Calculated properties

Task: estimate the PBEsol ΔSCF on r2SCAN+rVV10 geometries result for a surface Hf atom (bonded to 3 O and 3 F, and to O of the adsorbate; 2.7 Å below the adsorbate-free surface's top heavy atom) beside intact adsorbed acetic acid on amorphous HfO2 with 6.7 F per nm² (coverage 0.84 per nm²) (remark: its lab check passed, but had no case like this; one small patch, and a learned potential made the glass; the surface is metastable, as it has a lower form; its calibration, in a metal, may not carry over; at best metastable, as a reacted form is lower; a bond of the surface opens; less sure for a transition metal in a compound).
Answer: BE(Hf 4f7/2) relative to E$_{vac}$ of the surface prior to adsorption (single-line experimental calibration) 22.18 eV

Q: What does r2SCAN ΔSCF on r2SCAN+rVV10 geometries give for a Hf atom (bonded to 4 O, and to Mo of the surface) of intact adsorbed Hf(OEt)4 on clean Mo(110) (at a coverage of 0.65/nm²) (remark: its lab check passed, but had no case like this; its calibration, in a metal, may not carry over; less sure for a transition metal in a compound)?
A: The Hf 4f7/2 core-level binding energy (CLBE, Fermi-level reference, aligned to one measured peak) is 15.18 eV.

Q: What does RPBE ΔSCF on r2SCAN+rVV10 geometries give for a Hf atom (bonded to 4 Cl, and to 2 N of the surface) of intact adsorbed HfCl4 on TiN(111), with a full layer of NH in the places of the next N (coverage 1.08 per nm²) (remark: its lab check passed, but had no case like this; an idealized termination; its calibration, in a metal, may not carry over; less sure for a transition metal in a compound)?
A: The Hf 4f7/2 core-level binding energy (CLBE, Fermi-level reference, aligned to one measured peak) is 16.37 eV.

Q: What does PBEsol ΔSCF on r2SCAN+rVV10 geometries give for a Hf atom (bonded to 4 I, and to Co and 3 Si of the surface) of intact adsorbed HfI4 on (111)-oriented CoSi$_2$ with a bare surface ending in the atomic planes Si, Co, Si (at a coverage of 0.91/nm²) (remark: its lab check passed, but had no case like this; its calibration, in a metal, may not carry over; at best metastable, as a reacted form is lower; less sure for a transition metal in a compound)?
A: The Hf 4f7/2 core-level binding energy (CLBE, Fermi-level reference, aligned to one measured peak) is 15.66 eV.

Task: estimate the r2SCAN ΔSCF on r2SCAN+rVV10 geometries result for a Hf atom (bonded to 4 Cl, and to F of the surface) of intact adsorbed HfCl4 on β-Si$_3$N$_4$(0001) slab with 6.0 F and 6.0 NH per nm² on its surface (at a coverage of 0.67/nm²) (remark: its lab check passed, but had no case like this; its calibration, in a metal, may not carry over; less sure for a transition metal in a compound).
Answer: BE(Hf 4f7/2) relative to E$_{vac}$ of the surface prior to adsorption (single-line experimental calibration) 23.15 eV

Q: What does r2SCAN ΔSCF on r2SCAN+rVV10 geometries give for a Hf atom (in a molecule with no bond to the surface; bonded to 4 O) of intact adsorbed Hf(OtBu)4 on (0001)-oriented α-Al$_2$O$_3$ with its surface hydroxylated to 15.3 bridging OH per nm² (at a coverage of 0.73/nm²) (remark: its lab check passed, but had no case like this; its calibration, in a metal, may not carry over; less sure for a transition metal in a compound)?
A: The BE(Hf 4f7/2) relative to E$_{vac}$ of the surface prior to adsorption (single-line experimental calibration) is 20.57 eV.

Task: estimate the RPBE ΔSCF on r2SCAN+rVV10 geometries result for a Hf atom (bonded to 4 I, and to 3 Co of the surface) of intact adsorbed HfI4 on clean Co(0001) (at a coverage of 1.19/nm²) (remark: its lab check passed, but had no case like this; its calibration, in a metal, may not carry over; about the mean of a spin-split line; less sure for a transition metal in a compound).
Answer: Hf 4f7/2 core-level binding energy (CLBE, Fermi-level reference, aligned to one measured peak) 15.36 eV

Task: estimate the RPBE ΔSCF on r2SCAN+rVV10 geometries result for a Hf atom (bonded to H, 6 C and 2 Cl, and to 3 Ru of the surface) of intact adsorbed HfCp2Cl2 on clean Ru(0001) (at a coverage of 0.99/nm²) (remark: its lab check passed, but had no case like this; partly dissociated, with a bond stretched by over 18%; its calibration, in a metal, may not carry over; less sure for a transition metal in a compound).
Answer: Hf 4f7/2 core-level binding energy (CLBE, Fermi-level reference, aligned to one measured peak) 15.40 eV